Calculated properties

| Crystal | Functional | Remark | Result |
|---|---|---|---|
| H at an interstitial site in amorphous Ga-Zn oxide (Ga:Zn = 1:5 at. ratio) | HISS | a learned potential made the glass; not checked against measurements; some of its traps are shallow in r2SCAN, and may ionise in a larger cell | sample-to-sample standard deviation of the +1/-1 charge-state transition level, between the ground-state sites of each charge 0.19 eV |
| interstitial H in amorphous In-Ga-Zn-O with an In:Ga:Zn atomic ratio of 3:1:1 | HSE06 (relaxed in HSE06) | a learned potential made the glass; not checked against measurements; the RPA puts such levels lower in energy | std. dev. over samples of the (+1/-1) CTL (lowest-energy site per charge state, hydride sites only at charge -1) 0.10 eV |
| an O vacancy in amorphous In-Zn oxide (In:Zn = 2:1) | HISS | a learned potential made the glass; not checked against measurements; some of its traps are shallow in r2SCAN, and may ionise in a larger cell | sample-to-sample standard deviation of the +2/0 charge-state transition level, between the ground-state sites of each charge 0.16 eV |
| an O vacancy in amorphous In-Ga-Zn oxide (In:Ga:Zn = 2:1:1) | HSE06 (relaxed in HSE06) | a learned potential made the glass; not checked against measurements; the RPA puts such levels lower in energy | sample-to-sample standard deviation of the +2/0 charge-state transition level, between the ground-state sites of each charge 0.14 eV |
| oxygen vacancy in amorphous Ga–Zn–O (Ga:Zn = 1:2) | r2SCAN | a learned potential made the glass; not checked against measurements; the RPA puts such levels lower in energy | sample-to-sample standard deviation of the +2/0 charge-state transition level, between the ground-state sites of each charge 0.17 eV |
| H at an interstitial site in amorphous Ga-Zn oxide (Ga:Zn = 1:1 at. ratio) | r2SCAN | a learned potential made the glass; not checked against measurements; the RPA puts such levels lower in energy | std. dev. over samples of the (+1/-1) CTL (lowest-energy site per charge state, hydride sites only at charge -1) 0.13 eV; sample-to-sample standard deviation of the +1/-1 charge-state transition level, between the ground-state sites of each charge 0.14 eV |
| oxygen vacancy in amorphous indium–gallium–zinc oxide (In:Ga:Zn atomic ratio 1:1:2) | DD-PBE0 | a learned potential made the glass; not checked against measurements | sample-to-sample standard deviation of the +2/0 charge-state transition level, between the ground-state sites of each charge 0.15 eV |
| H at an interstitial site in amorphous In-Zn oxide (In:Zn = 5:1 at. ratio) | HSE06 (relaxed in HSE06) | a learned potential made the glass; not checked against measurements; the RPA puts such levels lower in energy | std. dev. over samples of the (+1/-1) CTL (lowest-energy site per charge state, hydride sites only at charge -1) 0.06 eV |
| H at an interstitial site in amorphous In-Zn oxide (In:Zn = 1:2 at. ratio) | DD-PBE0 | a learned potential made the glass; not checked against measurements; some of its traps are shallow in r2SCAN, and may ionise in a larger cell | sample-to-sample standard deviation of the +1/-1 charge-state transition level, between the ground-state sites of each charge 0.10 eV |
| H_i in amorphous InGaZnO4 generated with a cooling rate of 270 K/ps | HSE06 | a learned potential made the glass; not checked against measurements; the RPA puts such levels lower in energy; some of its traps are shallow in r2SCAN, and may ionise in a larger cell | sample-to-sample standard deviation of the +1/-1 charge-state transition level, between the ground-state sites of each charge 0.25 eV |
| H at an interstitial site in amorphous In-Ga oxide (In:Ga = 2:1 at. ratio) | HSE06 (relaxed in HSE06) | a learned potential made the glass; not checked against measurements; the RPA puts such levels lower in energy; some of its traps are shallow in r2SCAN, and may ionise in a larger cell | sample-to-sample standard deviation of the +1/-1 charge-state transition level, between the ground-state sites of each charge 0.15 eV |